Calculated properties

crystal	space group	case	functional	calculated minimum direct band gap [eV]
Cd₄HgSe₂Te₃	R3m, rhombohedral	+2.4% uniaxial strain along [11-20]	r2SCAN	0.264